compound	functional	remark	result
CH₃CH(CH₂)CH₃* dissociation to CH₃CH(CH)CH₃* + H* on the NiAl(110) surface exposing both Al and Ni	RPBE//rev-vdW-DF2	not checked against measurements	reaction energy (each species adsorbed separately) 0.46 eV
one V atom on free-standing monolayer h-BN with an isolated B vacancy, rim-substituted by 3 O atoms	r2SCAN+rVV10	this method missed its lab check	binding energy (at its deepest site, against the free atom, positive if bound) 0.90 eV; energy relative to the free atom (at the transition state for passing through) 0.89 eV; energy relative to bulk V (at its deepest site) 4.01 eV; energy relative to bulk V (at the transition state for passing through) 5.80 eV; energy relative to an adatom on the pristine sheet (at its deepest site) -0.23 eV; energy relative to an adatom on the pristine sheet (at the transition state for passing through) 1.55 eV